{"formula": "isolated Mo adatom on 2 ML of pseudomorphic Co on Cu(100)", "xc": "RPBE", "remark": "not checked against measurements; functionals disagree on its spin; the added element's arrangement is assumed", "hopping diffusion barrier E_hop along the lowest-barrier direction [eV]": 0.575, "exchange-mechanism migration barrier of the adatom at the surface [eV]": 0.425}
{"formula": "single Mo adatom on the Co(0001) surface alloy with 25 at.% Ag in the outermost layer", "xc": "r²SCAN+rVV10", "remark": "not checked against measurements; functionals disagree on its spin; the added element's arrangement is assumed", "hopping diffusion barrier E_hop along the lowest-barrier direction [eV]": 0.733, "exchange-mechanism migration barrier of the adatom at the surface [eV]": 0.943}
{"formula": "a single Ag adatom on bare TiN(100)", "xc": "rev-vdW-DF2", "remark": "the same calculation in r2SCAN+rVV10 missed its lab check on barriers; the program warned about an electronic state", "hopping diffusion barrier E_hop along the lowest-barrier direction [eV]": 0.029}
{"formula": "a single Ti adatom on Ru(0001), with a full layer of H in fcc hollows", "xc": "r²SCAN+rVV10", "remark": "this method missed its lab check on barriers; it has partly or wholly broken a bond of the surface", "hopping diffusion barrier E_hop along the lowest-barrier direction [eV]": 0.578}
{"formula": "single Nb adatom on a pseudomorphic monolayer Nb film on W(110)", "xc": "RPBE", "remark": "not checked against measurements; the added element's arrangement is assumed", "hopping diffusion barrier E_hop along the lowest-barrier direction [eV]": 0.294}
{"formula": "Mo/Ti(0001) (single adatom, 1.5% biaxial tensile strain)", "xc": "RPBE", "remark": "not checked against measurements; functionals disagree on its spin", "hopping diffusion barrier E_hop along the lowest-barrier direction [eV]": 0.163, "exchange-mechanism migration barrier of the adatom at the surface [eV]": 0.744}
{"formula": "Rh adatom on Ir(111)", "xc": "GGA-PBEsol", "remark": "the same calculation in r2SCAN+rVV10 missed its lab check on barriers", "hopping diffusion barrier E_hop along the lowest-barrier direction [eV]": 0.243}
{"formula": "single adatom of Cu on the Mo(110) substrate capped with one pseudomorphic Ta layer", "xc": "RPBE", "remark": "not checked against measurements; the added element's arrangement is assumed", "hopping diffusion barrier E_hop along the lowest-barrier direction [eV]": 0.245}
{"formula": "isolated Cu atom on Rh(111) precovered with 1/4 monolayer of N", "xc": "r²SCAN+rVV10", "remark": "not checked against measurements; the slab's magnetism may be an artefact; the added element's arrangement is assumed", "hopping diffusion barrier E_hop along the lowest-barrier direction [eV]": 0.254}
{"formula": "single adatom of Ru on the Ta(110) substrate capped with one pseudomorphic W layer", "xc": "RPBE", "remark": "not checked against measurements; the added element's arrangement is assumed", "hopping diffusion barrier E_hop along the lowest-barrier direction [eV]": 0.779}
{"formula": "homoepitaxial Nb adatom on Nb(110)", "xc": "r²SCAN+rVV10", "remark": "this method missed its lab check on barriers; functionals disagree on its spin", "hopping diffusion barrier E_hop along the lowest-barrier direction [eV]": 0.296}
{"formula": "Au adatom on Al(111)", "xc": "GGA-PBEsol", "remark": "the same calculation in r2SCAN+rVV10 missed its lab check on barriers", "hopping diffusion barrier E_hop along the lowest-barrier direction [eV]": 0.101, "exchange-mechanism migration barrier of the adatom at the surface [eV]": 0.549}
{"formula": "a single Ru adatom on bare WC(0001), ending in W", "xc": "RPBE", "remark": "the same calculation in r2SCAN+rVV10 missed its lab check on barriers", "hopping diffusion barrier E_hop along the lowest-barrier direction [eV]": 0.642}
{"formula": "single W adatom on diamond(111), with one H on each top C atom", "xc": "HSE06//r²SCAN+rVV10", "remark": "the same calculation in r2SCAN+rVV10 missed its lab check on barriers; a lower site between the capping atoms may have been missed", "hopping diffusion barrier E_hop along the lowest-barrier direction [eV]": 0.002}
{"formula": "isolated Mn adatom on clean β-Si3N4(0001)", "xc": "GGA-PBEsol", "remark": "the same calculation in r2SCAN+rVV10 missed its lab check on barriers; the surface is metastable, as it has a lower form", "hopping diffusion barrier E_hop along the lowest-barrier direction [eV]": 1.625}
{"formula": "single Ti atom adsorbed on monolayer MoS2", "xc": "rev-vdW-DF2", "remark": "the same calculation in r2SCAN+rVV10 missed its lab check on barriers; a lower route may have been missed; the adatom is metastable, as it's lower once it enters or rearranges the surface; it may sink or react before it hops; assumes that the spin changes freely along the path; functionals disagree on its spin", "hopping diffusion barrier E_hop along the lowest-barrier direction [eV]": 0.674}